formula, space group, case, functional, remark, result
Nb5HfSc6O24, "P-1, no. 2", -, r²SCAN, the magnetic order is undecided, net magnetic moment 0.03 μB per atom
Ta2NbW5Os, C2/m, (910) surface, r²SCAN, -, work function 4.72 eV